Computed values

amorphous InGaZnO4 (cooled at 3 K/ps), O atom (bonded to 3 In and 1 Zn; 3.01 Å from the defect) at an O vacancy (charge +2; the missing O was bonded to 3 In; nearest metals In at 2.3 Å, In at 2.6 Å, In at 2.7 Å, Ga at 2.8 Å and Ga at 3.1 Å); r2SCAN meta-GGA (remark: not checked against measurements; a learned potential made the glass; without the cell's charged background, about 0.2 eV higher per unit of positive charge; with the core hole its sign may differ); initial-state O 1s binding-energy shift (relative to its element's mean in the defect-free film) 0.92 eV; initial-state O 1s binding-energy shift (relative to the same atom without the defect) 0.48 eV
P42/nmc-phase Hf0.5Zr0.5O2 whose cation sites are 12.5% Al and whose O sites are 3.12% vacant, the vacancies compensating the dopant, epitaxially strained to the (001) plane of the polar phase at 0% biaxial strain, in its own lowest-energy orientation, single Hf14Zr14Al4O62 SQS; r²SCAN+rVV10 (remark: this method missed its lab check; the tetragonal cell is distorted, and is tetragonal only on average); mean static permittivity (at fixed strain) 25.3; static permittivity normal to the film (at fixed strain, with its fourfold axis in the film's plane) 28.6; lowest principal static permittivity (at fixed strain) 20.9; middle principal static permittivity (at fixed strain) 25.8; highest principal static permittivity (at fixed strain) 29.3
hydroxylated monoclinic ZrO2(-111), with 4.5 bridging OH per nm², carrying the product of O-H* + Ru(tmm)(CO)3 → O-Ru(CO)3(tmm·H)*, H2 adsorbed, simulation cell cross-section 1.33 nm²; r²SCAN+rVV10; change in the cell's dipole moment on adsorption (positive if its positive end points outward) 0.05 e Å; zero-point correction to the adsorption energy 0.10 eV; harmonic entropy of adsorption (250 °C, 1 bar) -94 J/(mol K)
MoO2Br2 adsorbed on Mo(110) already carrying 10.7 Si adatoms per square nanometre, cell cross-section 1.12 nm^2; r²SCAN+rVV10//rev-vdW-DF2 (remark: the same calculation in rev-vdW-DF2 missed its lab check on clean surfaces; an adsorbed state may be short-lived); adsorption energy (negative if bound) -2.89 eV
clean Si(001)-(2×1), reaction BH3(g) → BH2* + H* (dissociative adsorption) at facing atoms of two dimer rows (bare Si and bare Si), periodic surface cell, 2.36 nm²; transition-state theory on rev-vdW-DF2//r²SCAN+rVV10 (remark: r2SCAN+rVV10 missed its lab check on barriers; the path was followed in a higher electronic state); log10 of the rate constant of crossing the barrier in s⁻¹ (from the adsorbed state, 400 °C) 8.3; log10 of the rate constant of crossing the barrier in s⁻¹ (from the adsorbed state, 600 °C) 9.1; log10 of the rate constant of crossing the barrier in s⁻¹ (from the adsorbed state, 800 °C) 9.7; log10 of the rate constant of crossing the barrier in s⁻¹ (from the adsorbed state, 1000 °C) 10.0
the intermediate in the aqueous cleavage of the Si-N bond of Si(NH2)2F-NHSiH3 (a cluster model of silicon nitride) by OH⁻, no further explicit waters, etchant at 1 mol/L, associative path; at this point: adduct; B3LYP-D4/C-PCM; Si-N distance (bond to the leaving group) 1.763 Å; Si-O distance (new bond) 1.779 Å; angle between the new bond and the bond to the leaving group 91 degrees
magnesium-doped ZrO2, antipolar orthorhombic phase (Pbca), 3.12% of cation sites doped, 1.56% of oxygen sites vacant as compensation, epitaxially strained to the (001) plane of the polar phase at +1% biaxial strain, in its own lowest-energy orientation, single Zr31MgO63 SQS; DFT-LDA (remark: not checked against measurements); energy relative to the polar Pca21 film -14.6 meV per formula unit
hydrogenated a-SiC containing 42 atom % H (Si40C44H60 supercell), reaction Si-CH3 + H2 → Si-H + CH4 of one molecule with one Si-CH3 bond, for cleavage of one typical Si–C bond of length 1.86 Å, Si center bound to 4 C, departing C bound to 3 H and 1 Si, angles at C of 107°, 113° and 114° to the bond; rev-vdW-DF2 on r²SCAN+rVV10 geometries (remark: barely checked against measurements; the glass is a bond-switching model; other bonds change too; probably about 0.2 eV too low, to judge by coupled cluster on molecules); transition-state energy (relative to the free gas and the empty glass) 2.85 eV; activation barrier (from the molecule's lowest state beside the bond) 2.87 eV
hydroxylated m-HfO2(-111) with 2.3 terminal and 2.3 bridging OH groups per nm², band of the antisymmetric Hf-O stretch of O bonded to two Hf (mixed with the antisymmetric Hf-O stretch of O bonded to three Hf; one mode per cell) at the reacting site after the step (O)2HfCl2* + H2O → (O)2HfCl(OH)* + HCl (earlier: HfCl4 binds at O-H and loses Cl as HCl, then the grafted group loses Cl as HCl to another O-H), supercell cross-section 1.3 nm²; DFT (PBEsol) (remark: the product may have lower forms); mean length of the stretching bonds 1.904 Å
CaHgPb in P63/mmc, crystal structure from r2SCAN; r²SCAN + Boltzmann transport with a constant relaxation time (remark: this method missed its lab check on Hall coefficients for a constant mean free path); ordinary weak-field Hall coefficient at 295 K (negative if electron-like) (field along a) -4.58 ×10⁻¹⁰ m³/C; ordinary weak-field Hall coefficient at 295 K (negative if electron-like) (field along c) -6.04 ×10⁻¹⁰ m³/C; ordinary weak-field Hall coefficient at 295 K (negative if electron-like) (averaged over directions) -5.07 ×10⁻¹⁰ m³/C
MgO in Fm-3m, Na migration by the interstitial mechanism, path: the lowest for long-range travel, charge +1; r2SCAN meta-GGA (remark: a rival form or path lies close; not checked against measurements); lowest principal value of the saddle's elastic dipole less the ground state's orientation average (positive if it expands the crystal) -16.2 eV; middle principal value of the saddle's elastic dipole less the ground state's orientation average (positive if it expands the crystal) 9.4 eV; highest principal value of the saddle's elastic dipole less the ground state's orientation average (positive if it expands the crystal) 13.2 eV
Ru (0001), bare, reaction Hf(MeCp)2Me(OMe) → C14H19HfO* + H* (by C-H scission; Hf(MeCp)2Me(OMe) = methoxo(methyl)bis(methylcyclopentadienyl)hafnium) at a full inhibitor layer of butanal (bound by butanal → C4H7O* + ½ H2; 3.8 per nm²), in-plane cell area 1.57 nm², pressure of the gas 10 Pa; transition-state theory on optB88-vdW//r²SCAN+rVV10 (remark: not checked against measurements; a product has no bond to the surface, and might desorb; the inhibitors move aside, over an unknown barrier; with estimated vibrations); log10 of the reverse rate constant in s⁻¹ (250 °C) 9.6